compound  symmetry  system  method  remark  result
CuPd  Pm-3m  in tension along [111], other stresses relaxed  RPBE  not checked against measurements; in r2SCAN an instability sets in before the peak  ε_eng at peak tensile stress 20 %
SnS2  P-3m1  1T polytype, in tension along [2-1-10], other stresses relaxed  r2SCAN+rVV10  not checked against measurements; in r2SCAN+rVV10 an instability sets in before the peak  ε_eng at peak tensile stress 30 %
IrO2  P42/mnm  rutile-type structure, in tension along [110], other stresses relaxed  DFT-r2SCAN  not checked against measurements; in r2SCAN an instability sets in before the peak  ε_eng at peak tensile stress 16.3 %
PtAl₂  Fm3̄m, cubic  fluorite-type structure, in tension along [221], other stresses relaxed  RPBE  not checked against measurements; in r2SCAN an instability sets in before the peak  ε_eng at peak tensile stress 27.5 %
PtCoO₂  R3̄m, rhombohedral  delafossite structure, in tension along [10-10], other stresses relaxed  DFT-r2SCAN  not checked against measurements  ε_eng at peak tensile stress 20 %
TaSi₂  P6₂22, hexagonal  C40 structure, in tension along [10-10], other stresses relaxed  RPBE  not checked against measurements  ε_eng at peak tensile stress 15 %
TiN  Fm3̄m, cubic  ordered alloy formed by replacing 1 out of every 8 Ti atoms with Cr, neutral Ti7CrN8 cell of symmetry Fm-3m, in tension along [100], other stresses relaxed  DFT-r2SCAN  not checked against measurements; the structure may change to another form before the highest stress; the magnetic moment jumps along the path; earlier instabilities weren't tested; the pure host has one before its peak  ε_eng at peak tensile stress 20 %; change in ideal tensile strength relative to the pure host -15.5 %
Nb  Im3̄m, cubic  in tension along [111], other stresses relaxed  DFT-r2SCAN  not checked against measurements; in r2SCAN an instability sets in before the peak  ε_eng at peak tensile stress 36.4 %